Crystal & Space group & System & Theory & Result \\
\hline
vanadium sesquioxide(011) surface & Iba2 & terminated by VO$_2$ over V$_2$O$_2$, from the bulk band edges & HSE06 & electron affinity (EA) 2.76 eV \\
Mg$_3$CaSiN$_4$ & I4$_1$/a & $\mathrm{P_{Si}}$ & r2SCAN with HSE06 band edges & unpaired-electron count n$_{unp}$ at a net charge of +1 0.00; unpaired-electron count n$_{unp}$ at a net charge of 0 1 \\